Simulation summary

Compound & Space group & System & Functional & Remark & Result & experiment \\
\hline
ordered Hf₀.₂₅Zr₀.₅Ti₀.₂₅O₂ & #12 & nitrogen substituting for oxygen (next to 1 Hf and 2 Zr), 1 in 24 & r2SCAN & - & lattice parameter a 9.573 Å; cell parameter along the b axis 6.365 Å; unit cell dimension c 4.817 Å; mean distance between the dopant and its 3 nearest neighbours 2.123 Å; relative variation of the volume per atom 0.595 % & - \\
Cd5 Mg1 S2 Se4 & #146 & phosphorus substituting for selenium (next to 3 Cd and 1 Mg), 1 in 8 & HSE06 & - & lattice parameter a 7.379 Å; unit cell dimension c 20.68 Å; mean distance between the dopant and its 4 nearest neighbours 2.564 Å; relative variation of the volume per atom -0.762 % & - \\
ordered HfS₁.₇₅Te₀.₂₅ & #6 & bismuth substituting for tellurium, 1 in 4 & r2SCAN+D3(BJ) & - & ΔE_sub 1.8 eV & - \\
Co1 Pd1 Ti1 Zr1 & - & film with its surfaces parallel to the (110) planes, about 8 Å thick (on the ordered crystal's own axes), with Fe for the outermost Co & r2SCAN & - & calculated band gap 0.0 eV & - \\
In3Se2S & C2/m & neutral S-on-Se antisite (site 2 of 2), 36-atom cell, from the pure elements & vdW-DF-cx & doubtful: it includes the strain energy of another functional's geometry & formation enthalpy -0.2 eV & - \\
S4 Ta1 Zr1 & #10 & antimony substituting for sulfur (next to 2 Ta and 1 Zr), 1 in 16 & r2SCAN+D3(BJ) & - & lattice parameter a 5.928 Å; cell parameter along the b axis 3.509 Å; unit cell dimension c 6.130 Å; mean distance between the dopant and its 3 nearest neighbours 2.810 Å; relative variation of the volume per atom 2.006 % & - \\
CuZrBr6 & C2 & neutral Br vacancy (next to 1 Cu), 32-atom cell & HSE06+D3(BJ) & - & calculated largest energy gap near the Fermi level 1.580 eV; total magnetization of the cell 3 Bohr magnetons; maximum atom-resolved spin moment 0.544 Bohr magnetons & - \\
Al1 Sr2 Zn7 & #115 & neutral zinc-site vacancy (site 4 of 5), 30-atom cell & HSE06 & - & electronic density of states near the Fermi level (within about 0.4 eV) 0.415 states/eV per atom & - \\
Ir2 Pt12 Rh1 & #87 & - & PET-OMat-S (machine-learned potential) & - & bulk modulus K 245 GPa & - \\
Co5 Se8 & #119 & neutral interstitial hydrogen atom, 26-atom cell & r2SCAN & - & electronic density of states near the Fermi level (within about 0.4 eV) 0.499 states/eV per atom & - \\
Al4Se3S3 & Cm & - & LMBJ & - & electron effective mass m* 0.64 m0 & - \\
Co3 Fe2 Ni2 & #12 & (100)-oriented surface, 3.8 Å film & TM & - & net magnetization 1.8 Bohr magnetons per atom & - \\
chalcopyrite CdSiSb₂ & - & (110)-oriented surface, 6.7 Å film & HSE06 & - & γ_surf 0.5 J/m^2 & - \\
As1 Bi1 Ca2 Cd1 & #36 & - & HSE06 & - & atomic volume 29 Å^3/atom & - \\
CsNaMgO2 & C2/c & - & PBEsol & - & calculated minimum direct band gap 3.160 eV & - \\
L12 Fe3Pt & Pm-3m & Ir substituting for Fe, 1 in 24 & SOGGA & - & electronic density of states near the Fermi level (within about 0.4 eV) 1.202 states/eV per atom; spin polarisation near the Fermi level -27.25 %; total magnetization of the cell 63.19 Bohr magnetons; maximum atom-resolved spin moment 2.700 Bohr magnetons & - \\
Nb3 S4 & #176 & carbon substituting for sulfur (6-fold site), 1 in 16 & PBEsol & - & electronic density of states near the Fermi level (within about 0.4 eV) 0.401 states/eV per atom & - \\
Bi1 Ni1 Sn6 & #12 & - & SevenNet-l3i5 (machine-learned potential) & - & atomic volume 29 Å^3/atom & - \\
Ca1 In5 Zn1 & #123 & mercury substituting for zinc, 1 in 4 & r2SCAN & - & ΔE_sub 0.2 eV & - \\
Br6 Mg2 V1 & #12 & 2D form, 2 layers & r2SCAN+D3(BJ) & - & valence band maximum below the vacuum level 5.4 eV & - \\
In2Te5 & C2/m & - & HSE06+D3 & - & avg. interlayer spacing 6.866 Å & - \\
Hg1 Pb7 Te8 & #47 & bismuth substituting for tellurium (site 1 of 5), 1 in 16 & PET-OMat-S (machine-learned potential) & - & ΔE_sub 1.5 eV & - \\
Cs2PtH4 & P42/mnm & (100) surface, 15.2 Å film & TPSS & doubtful: it includes the strain energy of another functional's geometry & γ_surf 0.1 J/m^2 & - \\
LaAu4 & I4/mmm & - & r2SCAN & - & electronic density of states near the Fermi level (within about 0.2 eV) 0.328 states/eV per atom & - \\
Mg4Co & C2/c & (001) surface, 7.8 Å film & PBEsol+DMFT & - & maximum long-time d-shell magnetic moment in the paramagnetic phase 0.442 Bohr magnetons; largest unscreened (instantaneous) d-shell local moment 1.343 Bohr magnetons; quasiparticle mass enhancement 1.538 & - \\
As1 La1 Pd1 Rh1 Sb1 & #129 & - & r2SCAN & - & lattice parameter a 4.523 Å; unit cell dimension c 10.13 Å; D_calc 8.737 g/cm3; average nearest-neighbor distance 2.703 Å; shortest nearest-neighbor distance 2.469 Å & - \\
Zr₃AlC₂ MAX phase & - & scandium substituting for zirconium (3-fold site), 4.17% Sc & PBEsol & - & electronic density of states near the Fermi level (within about 0.4 eV) 0.338 states/eV per atom & - \\
ordered Sr₀.₅Ca₀.₅CuAs & #164 & - & PBEsol & - & bulk modulus K 68 GPa & - \\
ordered Na₀.₅Li₁.₅MnBr₂Cl₂ & #6 & - & r2SCAN & - & atomic volume 23 Å^3/atom & - \\
Pb1 S2 Zn1 & #156 & phosphorus substituting for sulfur (site 4 of 4), 1 in 16 & HSE06+D3(BJ) & - & calculated largest energy gap near the Fermi level 0.812 eV; calculated gap between the highest occupied and lowest unoccupied levels 0.000 eV & - \\
Ca₃N₂ (calcium nitride) & #164 & (112̄0)-oriented surface, 9.6 Å film & r2SCAN+rVV10 & - & calculated minimum direct band gap 0.936 eV & bulk Ca3N2 (α, anti-bixbyite, Ia-3): band gap = 1.55 eV \\
Pd2 W1 & #139 & molybdenum substituting for tungsten, 11.1% Mo & PBEsol & doubtful & electronic density of states near the Fermi level (within about 0.4 eV) 0.673 states/eV per atom & - \\